{"compound": "amorphous phase of In-Ga-Zn-O with 1:3:2 cation stoichiometry", "system": "O atom (bonded to 2 Ga and 1 Zn; 2.88 Å from the defect) at interstitial H (charge -1; as H on metal; nearest metals Ga at 1.8 Å, In at 2.1 Å, Ga at 2.5 Å, Zn at 2.6 Å and Ga at 2.6 Å)", "method": "HSE06 on r2SCAN geometries", "remark": "such values missed their lab check; a learned potential made the glass; usually not the lowest form at this charge", "NQCC C_Q for ¹⁷O [MHz]": -4.59}
{"compound": "amorphous In-Zn oxide (In:Zn = 5:1)", "system": "O atom (bonded to 2 In and 2 Zn at 1.93 to 2.49 Å), defect-free, quenched sample 7", "method": "r2SCAN with semicore states", "remark": "such values missed their lab check; a learned potential made the glass", "NQCC C_Q for ¹⁷O [MHz]": -2.88}
{"compound": "non-crystalline In-Zn oxide of metal composition In:Zn = 1:5", "system": "O atom (bonded to 3 In and 1 Zn at 1.98 to 2.30 Å), defect-free, quenched sample 4", "method": "LAK on r2SCAN geometries", "remark": "such values missed their lab check; a learned potential made the glass", "NQCC C_Q for ¹⁷O [MHz]": 3.14}
{"compound": "amorphous In-Ga-Zn oxide (In:Ga:Zn = 2:1:3)", "system": "O atom (bonded to 1 In, 1 Ga and 1 Zn at 1.85 to 2.13 Å), defect-free, quenched sample 7", "method": "LAK on r2SCAN geometries", "remark": "such values missed their lab check; a learned potential made the glass", "NQCC C_Q for ¹⁷O [MHz]": 4.99}
{"compound": "non-crystalline In-Zn oxide of metal composition In:Zn = 1:2", "system": "O atom (bonded to 1 In and 3 Zn; 3.35 Å from the defect) at interstitial H (charge +1; as a hydroxyl; nearest metals Zn at 2.4 Å, Zn at 2.4 Å, Zn at 2.5 Å, Zn at 2.6 Å and In at 2.8 Å)", "method": "HSE06 on r2SCAN geometries", "remark": "such values missed their lab check; a learned potential made the glass; the sign means little, as η is near 1", "NQCC C_Q for ¹⁷O [MHz]": -2.24}
{"compound": "amorphous phase of In-Ga-Zn-O with 1:3:6 cation stoichiometry", "system": "O atom (bonded to 1 Ga and 2 Zn; 3.78 Å from the defect) at interstitial H (charge +1; as a hydroxyl; nearest metals Zn at 2.5 Å, Ga at 2.7 Å, In at 2.8 Å, Zn at 3.0 Å and Zn at 3.1 Å)", "method": "DFT (r2SCAN)", "remark": "such values missed their lab check; a learned potential made the glass", "NQCC C_Q for ¹⁷O [MHz]": 5.03, "asymmetry ηQ of the quadrupole coupling tensor": 0.20}
{"compound": "amorphous In-Ga oxide (In:Ga = 1:2)", "system": "O atom (bonded to 1 In and 2 Ga; 3.22 Å from the defect) at interstitial H (charge -1; as a hydroxyl; nearest metals Ga at 2.4 Å, Ga at 2.5 Å, Ga at 2.7 Å, Ga at 2.8 Å and In at 3.2 Å)", "method": "DFT (r2SCAN)", "remark": "such values missed their lab check; a learned potential made the glass; it may ionize in a larger cell; metals trap two of the electrons, and in HSE06 such forms are almost never as stable as charge +1", "NQCC C_Q for ¹⁷O [MHz]": 5.30, "asymmetry ηQ of the quadrupole coupling tensor": 0.35}
{"compound": "am-Ga2O3", "system": "O atom (bonded to 3 Ga; 1.94 Å from the defect) at an O vacancy (charge +2; the missing O was bonded to 3 Ga; nearest metals Ga at 1.9 Å, Ga at 2.1 Å, Ga at 2.4 Å, Ga at 3.5 Å and Ga at 3.5 Å)", "method": "DFT (r2SCAN)", "remark": "such values missed their lab check; a learned potential made the glass", "NQCC C_Q for ¹⁷O [MHz]": 5.79, "asymmetry ηQ of the quadrupole coupling tensor": 0.57}
{"compound": "non-crystalline In-Zn oxide of metal composition In:Zn = 2:1", "system": "O atom (bonded to 3 In and 1 Zn at 2.10 to 2.20 Å), defect-free, quenched sample 4", "method": "r2SCAN with semicore states", "remark": "such values missed their lab check; a learned potential made the glass", "NQCC C_Q for ¹⁷O [MHz]": 1.66}
{"compound": "amorphous phase of In-Ga-Zn-O with 5:1:6 cation stoichiometry", "system": "O atom (bonded to 4 Zn; 2.78 Å from the defect) at an O vacancy holding two H (charge 0; as two H on metals; the missing O was bonded to 1 In and 2 Zn; nearest metals Zn at 1.9 Å, In at 2.1 Å, Zn at 2.1 Å, Zn at 2.8 Å and Zn at 3.0 Å)", "method": "DFT (r2SCAN)", "remark": "such values missed their lab check; a learned potential made the glass; includes a lasting rearrangement of the glass", "NQCC C_Q for ¹⁷O [MHz]": -2.06, "asymmetry ηQ of the quadrupole coupling tensor": 0.73}
{"compound": "non-crystalline Ga-Zn oxide of metal composition Ga:Zn = 2:1", "system": "O atom (bonded to 2 Ga and 1 Zn; 2.78 Å from the defect) at an O vacancy (charge 0; the missing O was bonded to 2 Ga and 1 Zn; nearest metals Ga at 1.5 Å, Ga at 1.6 Å, Zn at 3.3 Å, Ga at 3.3 Å and Ga at 3.5 Å)", "method": "LAK on r2SCAN geometries", "remark": "such values missed their lab check; a learned potential made the glass", "NQCC C_Q for ¹⁷O [MHz]": 5.10}
{"compound": "amorphous Ga-Zn oxide (Ga:Zn = 1:5)", "system": "O atom (bonded to 1 Ga and 2 Zn; 2.79 Å from the defect) at an O vacancy (charge +2; the missing O was bonded to 1 Ga and 3 Zn; nearest metals Zn at 2.3 Å, Zn at 2.4 Å, Zn at 2.5 Å, Ga at 3.1 Å and Zn at 3.4 Å)", "method": "HSE06 on r2SCAN geometries", "remark": "such values missed their lab check; a learned potential made the glass; includes a lasting rearrangement of the glass", "NQCC C_Q for ¹⁷O [MHz]": 6.02}
{"compound": "am-InGaZnO4", "system": "O atom (bonded to 2 In and 1 Ga; 3.38 Å from the defect) at an O vacancy with one H 2.2 Å away (charge -1; as H on metal; the missing O was bonded to 1 In, 1 Ga and 1 Zn; the metals nearest to the vacant site are In at 1.6 Å, Ga at 1.7 Å, Zn at 2.5 Å, Zn at 2.7 Å and Ga at 3.7 Å)", "method": "HSE06 on r2SCAN geometries", "remark": "such values missed their lab check; a learned potential made the glass; metals trap two of the electrons, and in HSE06 such forms are almost never as stable as charge +1", "NQCC C_Q for ¹⁷O [MHz]": 5.97}
{"compound": "non-crystalline Ga-Zn oxide of metal composition Ga:Zn = 5:1", "system": "O atom (bonded to 2 Ga and 1 Zn; 3.04 Å from the defect) at an O vacancy with one H 2.9 Å away (charge -1; as H on metal; the missing O was bonded to 3 Ga; the metals nearest to the vacant site are Ga at 1.6 Å, Ga at 1.6 Å, Ga at 2.1 Å, Ga at 3.4 Å and Ga at 3.4 Å)", "method": "LAK on r2SCAN geometries", "remark": "such values missed their lab check; a learned potential made the glass; metals trap two of the electrons", "NQCC C_Q for ¹⁷O [MHz]": 3.97}
{"compound": "amorphous phase of In-Ga-Zn-O with 3:1:1 cation stoichiometry", "system": "O atom (bonded to 2 In and 1 Ga; 3.90 Å from the defect) at an O vacancy (charge 0; the missing O was bonded to 2 In and 2 Zn; nearest metals Zn at 1.4 Å, Zn at 1.5 Å, In at 2.4 Å, In at 2.6 Å and Zn at 3.6 Å)", "method": "HSE06 on r2SCAN geometries", "remark": "such values missed their lab check; a learned potential made the glass", "NQCC C_Q for ¹⁷O [MHz]": 6.30}
{"compound": "non-crystalline In-Zn oxide of metal composition In:Zn = 1:1", "system": "O atom (bonded to 3 In and 1 Zn at 2.02 to 2.39 Å), defect-free, quenched sample 7", "method": "LAK on r2SCAN geometries", "remark": "such values missed their lab check; a learned potential made the glass", "NQCC C_Q for ¹⁷O [MHz]": -2.30}